{"formula": "α-cristobalite SiO2(101) with 4.9 single silanols per nm²", "case": "reaction Sn-O-H* + GaMe3 → Sn-O-GaMe2* + CH4 (next cycle's ligand exchange; following O-H* + SnCl4 → O-SnCl3* + HCl and then O-SnCl3* + H2O → O-SnCl2(OH)* + HCl and then O-SnCl2(OH)* + H2O → O-SnCl(OH)2* + HCl and then O-SnCl(OH)2* + H2O → O-Sn(OH)3* + HCl; the grafted Sn is bonded to one O and one OH of the surface), 1.63 nm² cell", "xc": "r2SCAN+rVV10", "remark": "the starting surface has a lower form", "E_HOMO (slab, vs. vacuum, after reaction, any gas product removed) [eV]": -6.47, "position of the reacted slab's lowest empty electronic state relative to E_vac after release of any product gas [eV]": -2.83, "reaction-induced change in the cell's outward surface dipole, with any gaseous byproduct removed, relative to the surface before the step [e Å]": -0.03}
{"formula": "amorphous indium zinc oxide with an atomic In:Zn ratio of 5:1", "case": "O atom (bonded to 3 In and 1 Zn at 2.01 to 2.24 Å), pristine, quenched model 5", "xc": "LAK on r2SCAN geometries", "remark": "such values missed their lab check; a learned potential made the glass", "C_Q (e²qQ/h) of ¹⁷O [MHz]": 2.86}
{"formula": "hydroxylated m-HfO₂(001) with 7.6 bridging OH per nm²", "case": "reaction O-AlMe2* + H2O → O-AlMe(OH)* + CH4 (co-reactant's ligand exchange; following O-H* + AlMe3 → O-AlMe2* + CH4; the grafted Al is bonded to two O and one OH of the surface), lateral cell size 1.06 nm²", "xc": "r2SCAN+rVV10", "remark": "not checked against measurements", "energy change on reactant adsorption (adsorbed minus separated) [eV]": -1.14, "ΔE from infinitely separated reactants to infinitely separated products [eV]": -1.61, "ΔE from infinitely separated reactants to infinitely separated products for the best of the sites tested [eV]": -2.58, "energy change on going from infinitely separated reactants to surface-bound products, before any desorb [eV]": -1.87, "ΔE for desorption of the volatile product [eV]": 0.27}
{"formula": "gas-phase ion-pair formation e⁻ + NbCl5(SMe2) → NbCl4(SMe2)⁺ + Cl⁻ + e⁻", "xc": "ωB97M-V//ωB97X-D3(BJ)", "remark": "not checked against measurements", "minimum energy thermochemically required for the reaction at 0 K [eV]": 6.54}
{"formula": "amorphous InGaZnO4 with 6.9 OH per nm²", "case": "band of the Al-O stretch of O bonded to Al, C and Ga (mixed with the skeletal bend at O bonded to Al, C and Ga; one mode per cell) at the reacting site after the step O-AlMe(OiPr)* + H2O → O-Al(OH)(OiPr)* + CH4 (earlier: AlMe2(OiPr) monomer binds at O-H and loses Me as CH4), 1.2 nm² cell", "xc": "rev-vdW-DF2", "remark": "not checked against measurements; one small patch, and a learned potential made the glass; the product may have lower forms", "surface-normal component of the infrared intensity per cell [km/mol]": 18}
{"formula": "free-standing (001) slab of polar orthorhombic (Pca21) Hf₀.₅Zr₀.₅O₂ with 4 cation layers", "case": "polar along c, Hf and Zr ordered in alternate layers, after adsorption of 2 H₂O on each face of the 26 Å² cell", "xc": "r2SCAN+rVV10", "remark": "not checked against measurements; it may have no barrier to the lower form; sensitive to the arrangement of H; only metastable; the k-mesh can miss a band edge", "E_ea relative to the bulk conduction-band edge (positively polarised face) [eV]": 0.22, "electron affinity (EA) based on the bulk conduction band edge, on the face with negative polarisation charge [eV]": 0.79}
{"formula": "threefold-coordinated Si atom bonded to two Si and one O, close to the HfSiO₄/Si(001) interface", "case": "0.7 Å into the Si from interface 1, the upper (001) face of Si against HfSiO4, total charge 0, reaction: Si-H + H′2 → Si-H′ + HH′", "xc": "DFT-HSE06", "remark": "one path at one site in one model; the products have a lower arrangement; this method missed its lab check", "E_TS − E_FS [eV]": 1.91, "reaction energy (negative = exothermic) [eV]": 0.16}
{"formula": "Si-Si bond of the silicon cluster model Si(OH)₃-Si(OH)₃ undergoing oxidation by H₂O₂ in aqueous solution", "case": "3 more waters included explicitly, 1 mol dm⁻³ etchant, oxidation proceeds stepwise", "xc": "ωB97M-V/SMD//B3LYP-D4", "remark": "this method missed its lab check", "ΔG of the reactant complex vs. separated reactants (25 °C) [kJ/mol]": 14.1, "relative Gibbs energy of the intermediate adduct (25 °C, separated reactants taken as zero) [kJ/mol]": 76.0, "ΔG‡ of TS2 measured from the separated reactants at 25 °C (Si–O formation with Si–Si and O–O scission and 2 H transfers) [kJ/mol]": 88.0, "ΔG_PC relative to isolated reactants (T = 25 °C) [kJ/mol]": -586.7}
{"formula": "cubic Sc₂O₃", "sg": "Ia3̄, no. 206", "case": "zirconium at an interstitial site (Zrᵢ), ground-state configuration along the migration path", "xc": "DFT-HSE06", "remark": "not checked against measurements", "minimum principal component of the elastic dipole tensor, charge state +4, Fermi level at the valence band maximum (positive for expansion) [eV]": 17.0, "middle principal elastic dipole moment at charge +4, Fermi level at VBM (sign convention: positive expands the crystal) [eV]": 18.3, "highest elastic dipole principal value for the defect with charge +4, Fermi level at the top of the valence band (expansion positive) [eV]": 21.6}
{"formula": "orthorhombic ZrSi₂", "sg": "Cmcm, no. 63", "case": "sulfur diffusing interstitially, ground state S_Si with the Si atom pushed out, slow axis [010]", "xc": "r2SCAN+rVV10 + harmonic transition-state theory on rescaled r2SCAN geometries and vibrations", "remark": "not checked against measurements; one saddle of the network is mostly a move of host atoms, with an assumed prefactor; most of the impurity would be trapped at vacancies, so a measured diffusivity would be lower", "common logarithm of the diffusion constant in m² s⁻¹ at 100 °C": -38.1, "common logarithm of the diffusion constant in m² s⁻¹ at 400 °C": -24.1, "common logarithm of the diffusion constant in m² s⁻¹ at 800 °C": -17.7, "diffusion E_a (local Arrhenius slope, 400 °C) [eV]": 2.31, "log₁₀ of the diffusivity prefactor in m²/s at 400 °C": -6.8}
{"formula": "V_O with added F near the a-La₂O₃/a-SiO₂ interface", "case": "0.3 Å into the a-SiO₂ from interface 1", "xc": "HISS", "remark": "one site in one model; a metastable level in HSE06; the glass itself may hold the carrier; the same calculation in HSE06 missed its lab check", "Fermi level above the amorphous La₂O₃ VBM at which charge states +1 and 0 have equal formation energy [eV]": 5.10}
{"formula": "GaAs", "case": "vacancy on the gallium sublattice paired with an arsenic-on-gallium antisite (VGa–AsGa), overall spin moment 0 μB when the defect charge is -1, 1 μB when it is -2", "xc": "DD-r2SCAN", "remark": "such values missed their lab check", "vertical defect-to-conduction-band transition energy, initial charge -2 [eV]": 0.35, "vertical PL energy, valence band hole captured by the defect at q = -2 [eV]": 1.00, "vertical valence-band-to-defect transition energy, initial charge -1 [eV]": 1.33}